orthorhombic Bi2O2BrCl (space group Imma, no. 74), two-dimensional crystal, 2L; r2SCAN+D3(BJ); electron affinity (EA) 4.70 eV
(110)-oriented B2 AlNi surface (space group Pm-3m, no. 221), 12.3 Å slab; PET-MAD-S 1.6 (machine-learned potential); γ_surf 1.63 J/m^2
(010)-oriented orthorhombic Zn2Mg3O5 surface (space group Immm, no. 71), 8.6 Å slab; HSE06@PBE; VBM depth below vacuum 6.56 eV
(100)-oriented monoclinic GeSi2 surface (space group C2/m, no. 12), film thickness: 17.5 Å, termination: H; DFT (PBEsol); calculated minimum direct band gap 0.733 eV
trigonal SnTlRbF6 (space group P3m1, no. 156); DFT (PBE); a-axis length 6.193 Å; unit-cell parameter c 4.987 Å; theoretical density 5.239 g/cm^3; average nearest-neighbor distance ⟨d_NN⟩ 2.237 Å; minimum interatomic distance 2.005 Å
(11-20)-oriented alpha-GeTe surface (space group R3m, no. 160), 6.2 Å slab; DFT (PBEsol); average nearest-neighbor distance ⟨d_NN⟩ 2.672 Å; slab thickness d between the centres of the outermost atoms 4.043 Å; minimum interatomic distance 2.567 Å
Ta5NbB4 (space group P4/m); DFT (PBE); cell volume per atom 12.7 A^3/atom
MgNiF4 (space group Cmmm); DFT (PBE) (remark: doubtful); calculated largest energy gap near the Fermi level 1.841 eV
(10-10)-oriented delta′-NbN surface (space group P63/mmc, no. 194), 5.1 Å slab; DFT (PBEsol); workfunction 3.61 eV; vs measured: NbN (phase not stated): work function = 3.92 eV
orthorhombic WTe2 (space group Pmn21, no. 31), two-dimensional crystal, 1 monolayer; rVV10 (remark: doubtful: it includes the strain energy of another functional's geometry); formation energy from the elements 0.13 eV per atom
wurtzite CdO (space group P63mc), (11-20) surface, 7.3 Å film; r2SCAN+D3(BJ); electron affinity (EA) 5.10 eV
(001)-oriented tetragonal NbTiN2 surface (space group I41/amd, no. 141), 4.3 Å slab; optB86b-vdW; calculated energy band gap 0.00 eV
rock-salt SrO (space group Fm-3m), (001) surface, 15.4 Å film; HSE06@PBE; VBM depth below vacuum 4.84 eV
HfN (space group P63/mmc), neutral Hf vacancy, 36-atom cell, Hf-rich; DFT (PBEsol); E_f 4.01 eV
tetragonal Al2AsP (space group P-4m2, no. 115), neutral O interstitial, supercell of 32 atoms; DFT (PBEsol); maximum host-atom displacement 0.437 Å
ScRu2 (space group P63/mmc), neutral Ru vacancy (site 1 of 2), 36-atom cell; vdW-DF-cx; density of states within about 0.4 eV of the Fermi energy 1.037 states/eV per atom